Computed values

We ran r²SCAN on CrAgSe<sub>2</sub> [#160] and found that its density is 6.23 g/cm³, its energy above competing phases is -9 meV/atom and its cohesive energy is 3.43 eV/atom.

When TaBiBa<sub>2</sub>O<sub>6</sub> [#12] is calculated with r²SCAN, the density is 8.01 g/cm³, the energy above competing phases is 10 meV/atom and the cohesive energy is 5.91 eV/atom.

We ran r2SCAN+rVV10 on SiH<sub>2</sub> [#62] and found that its density is 1.02 g/cm³ and its cohesive energy is 3.11 eV/atom.

When CsP<sub>2</sub> [#11] is calculated with r²SCAN, the density is 2.87 g/cm³, the energy above competing phases is 71 meV/atom, the cohesive energy is 2.99 eV/atom and the states at Fermi level is 0.20 per eV per atom.